With r²SCAN, we obtain for Sc4Ru3Au (P4/mmm) a formation enthalpy of -0.69 eV atom⁻¹.
With r2SCAN+U, we obtain for Rb2PuBr6 (#225) a formation enthalpy of -1.83 eV atom⁻¹.